formula	symmetry	system	theory	remark	result
Si2CN4 (silicon carbodiimide nitride)	No. 41	As incorporated on the C sublattice	DD-RSH-CAM	a lower state may be missing; this method missed its lab check	transition level above valence band (0/-1) 2.89 eV; transition level below conduction band (0/-1) 4.58 eV
bare Cu(111)	-	reaction RuCp2 → C10H9Ru* + H* (by C-H scission; RuCp2 = bis(cyclopentadienyl)ruthenium) at a full inhibitor layer of pyridine (bound by pyridine → C5H4N* + ½ H2; 4.7 per nm²), less one molecule per cell,, 1.48 nm² cell	r2SCAN+rVV10	not checked against measurements	transition-state energy (relative to the separated reactants) 1.16 eV; activation barrier (from the adsorbed state) 1.87 eV; shift of the transition-state energy by the inhibitor (inhibited less uninhibited surface, each at its best site) 0.94 eV; reaction energy (from the separated reactants to the adsorbed products) 0.38 eV
a-SiO2 with CH3 bonded to surface Si at 4.1 groups/nm²	-	C atom (in a molecule with no bond to the surface; bonded to 3 H and C; one of 3 alike) of intact adsorbed dicobalt hexacarbonyl tert-butylacetylene, coverage 0.69 per nm²	r2SCAN on r2SCAN+rVV10 geometries	one small patch, and a learned potential made the glass	Bader charge of C (ground state) -0.02 e; Bader charge of C (with the core hole, counting its charge) -1.13 e; adsorbate's gain of Bader electrons with the core hole (which overstates the charge transfer) 0.03; range of the initial-state C 1s shifts over the like atoms (highest less lowest) 0.13 eV
P substituting for Ni at the (110) twin boundary in MnP-type NiSi	-	most stable site, one solute atom per 0.68 nm²	r2SCAN	-	shortest P-Si distance from the solute 2.26 Å; shortest P-Ni distance from the solute 2.29 Å; Bader charge of the P solute -1.38 e; Voronoi volume of the P solute 12.5 Å³
an isolated pair of neutral V and Ni atoms	-	lowest electronic state found, spin-unrestricted	scalar-relativistic r2SCAN	-	expectation value of S² (0.2 Å apart) 3.76; expectation value of S² (0.25 Å apart) 1.51; expectation value of S² (0.3 Å apart) 1.48; expectation value of S² (0.35 Å apart) 0.76; expectation value of S² (0.4 Å apart) 0.76; expectation value of S² (0.45 Å apart) 0.77
gaseous Sn(OH)⁺	-	singlet, cation of: hydroxotin	ωB97X-D3(BJ)	-	Hirshfeld charge on the Sn atom 1.09 e; Hirshfeld charge on the hydroxo ligand -0.09 e
COS on an otherwise clean Ir(111) surface	-	coverage 0.98 per nm², intact	r2SCAN+rVV10	this method missed its lab check; at best metastable, as a reacted form is lower in r2SCAN+rVV10	adsorption energy (negative if bound) -0.80 eV
clean (0001) surface of ruthenium	-	Cl atom (bonded to 3 Ru of the surface) of reacted AlMeCl2 (split into CH3AlCl (on Ru) and Cl (on Ru)), coverage 0.99 per nm²	RPBE ΔSCF on r2SCAN+rVV10 geometries	not checked against measurements; other products may be lower	core-level Cl 2p3/2 binding-energy shift (relative to Cl bonded to Al in gaseous AlMeCl2, after adding the adsorbate-free surface's work function) -2.04 eV
zirconium–rhenium neutral-atom pair in isolation	-	lowest electronic state found	scalar-relativistic r2SCAN	-	energy of the next electron configuration found above the lowest (0.8 Å apart) 0.99 eV; energy of the next electron configuration found above the lowest (1.8 Å apart) 0.01 eV; energy of the next electron configuration found above the lowest (2 Å apart) 0.93 eV
amorphous 4:2:3 indium-gallium-zinc oxide	-	O atom (bonded to 1 In, 1 Ga and 1 Zn at 1.84 to 2.22 Å), defect-free, quenched sample 1	LAK on r2SCAN geometries	such values missed their lab check; a learned potential made the glass	quadrupole coupling C_Q of ¹⁷O 5.49 MHz
a free-standing (101) film of 5 cation layers cut from tetragonal (P42/nmc) Hf0.5Zr0.5O2	-	indexed on a 3.6 × 3.6 × 5.2 Å cell, Hf and Zr in alternate planes, in-plane lattice relaxed, with areas as cut, bare	r2SCAN+rVV10	this method missed its lab check	change from the bulk in the spacing between cation layers 1 and 2 (counted from the face with the higher vacuum level) 2.6 %; change from the bulk in the spacing between cation layers 2 and 3 (counted from the face with the higher vacuum level) 4.9 %; change from the bulk in the spacing between cation layers 3 and 4 (counted from the face with the higher vacuum level) 4.9 %; change from the bulk in the spacing between cation layers 4 and 5 (counted from the face with the higher vacuum level) 2.1 %
gaseous W(CO)4(N2)	-	name: tetracarbonyl(dinitrogen)tungsten	ωB97M-V//ωB97X-D3(BJ)	-	change in the cation's energy on relaxing from the neutral's geometry -0.18 eV; change in the anion's energy on relaxing from the neutral's geometry -0.16 eV
wurtzite Al0.75Sc0.25N with Ca on 2.08% of the cation sites and Si on 2.08% of the cation sites	-	stress-free, one quasi-random Al34Sc12SiCaN48 cell, single domain	r2SCAN+rVV10	not checked against measurements	elastic constant C11 322 GPa; elastic constant C12 145 GPa; elastic constant C13 128 GPa; elastic constant C33 252 GPa; elastic constant C44 101 GPa
Al (aluminum)	No. 225	Te_Al at the (111) intrinsic stacking fault	r2SCAN (VASP)	-	relaxation volume (far from the fault) 14.2 Å³
tetragonal (P42/nmc) HfO2 with Al on 12.5% of the cation sites and compensating vacancies on 3.12% of the O sites, with the dopants filling adjacent cation planes in turn, normal to the polar phase's a axis	-	stress-free, Hf28Al4O62 cell	LDA	not checked against measurements; the tetragonal cell is distorted, and is tetragonal only on average; the cell is held, and may deform if free	mean optical permittivity 4.93
the reaction CH3NH2* → CH2NH2* + H* on Al-terminated θ-CuAl2(001)	-	-	harmonic transition-state theory on r2SCAN+rVV10//rev-vdW-DF2	the same calculation in rev-vdW-DF2 missed its lab check on barriers	log10 of the forward rate constant in s⁻¹ (200 °C) -2.8; log10 of the forward rate constant in s⁻¹ (300 °C) -0.2; log10 of the forward rate constant in s⁻¹ (400 °C) 1.7; log10 of the backward rate constant in s⁻¹ (300 °C, per site at unit coverages) 2.9; log10 of the reaction probability per collision from the gas (300 °C) -6.6
MoP (molybdenum phosphide)	No. 187	H hopping between interstitial positions	PBEsol on rescaled r2SCAN geometries	not checked against measurements	migration barrier for diffusion along [001] (without zero-point energy) 1.28 eV; migration barrier for diffusion along [001] (with zero-point energy from r2SCAN) 1.20 eV
aqueous conversion of [InF(H2O)5]²⁺ (octahedral, singlet) to [InF(H2O)6]²⁺ (pentagonal bipyramidal, singlet)	-	balanced by liquid water	ωB97M-V/SMD//B3LYP-D4 with no outer waters	not checked against measurements	standard Gibbs energy change at 25 °C 19.5 kJ/mol
a Si dangling bond (backed by two O and one Si) near the interface of SiO2 on Si0.75Ge0.25(110) strained to Si	-	1.4 Å into the amorphous SiO2 from interface 1, total charge 0, reaction: Si• + HCl → Si-Cl + H	LC-ωPBE	one path at one site in one model; not checked against measurements	energy of the initial state relative to the neutral dangling bond alone and HCl in the gas 0.66 eV; energy of the transition state relative to the neutral dangling bond alone and HCl in the gas 1.52 eV; energy of the final state relative to the neutral dangling bond alone and HCl in the gas 0.44 eV; reaction energy from separated reactants to separated products 0.34 eV
F_O in amorphous In-Ga-Zn-O (In:Ga:Zn = 2:3:1)	-	at an O site originally bonded to Ga at 1.83 Å, In at 2.01 Å, In at 2.33 Å	DD-PBE0	a learned potential made the glass; not checked against measurements; one site in one model; the ion has left its site, so it's more like an interstitial near a neutral vacancy	transition level below conduction band (+1/-1) 0.42 eV
amorphous In-Zn-O with In:Zn = 1:1	-	O atom (bonded to 4 In; 3.05 Å from the defect) at interstitial H (charge -1; as a hydroxyl; nearest metals In at 2.6 Å, In at 2.6 Å, Zn at 2.7 Å, In at 2.7 Å and In at 2.9 Å)	LAK on r2SCAN geometries	such values missed their lab check; a learned potential made the glass; it may ionize in a larger cell; metals trap two of the electrons, and in HSE06 such forms are almost never as stable as charge +1; the sign means little, as η is near 1	quadrupole coupling C_Q of ¹⁷O -1.75 MHz
bare non-crystalline InGaZnO4	-	C atom (bonded to 3 H and N; C-N 1.44 Å; one of 7 alike) of intact adsorbed Sn(NMe2)4, coverage 0.86 per nm²	r2SCAN ΔSCF on r2SCAN+rVV10 geometries	its lab check passed, but had no case like this; one small patch, and a learned potential made the glass	core-level C 1s binding energy (from the vacuum level of the adsorbate-free surface, calibrated to one measured line) 291.49 eV
MeCHO adsorbed on bare θ-TaN(0001), ending in Ta	-	coverage 1.12 per nm², intact	r2SCAN+rVV10	the surface is metastable, as it has a lower form	net Bader charge on the adsorbate -1.16 e; work function change on adsorption -0.71 eV
gaseous NiOI⁺	-	singlet, rearranged, cation of: iodooxonickel	ωB97X-D3(BJ)	lacks the spin-orbit correction	Ni-O distance 1.761 Å; Ni-I distance 2.532 Å; I-Ni-O angle 50 degrees